formula; system; method; remark; energy of the final state relative to the neutral passivated site alone and H2O in the gas [eV]
a Si dangling bond (backed by three O) near the interface of SiO2 on Si(001); 3.1 Å into the amorphous SiO2 from interface 1, total charge 0, reaction: Si-Cl + H2O → Si-OH + HCl; RPBE; "one path at one site in one model; the products have a lower arrangement; not checked against measurements"; 0.30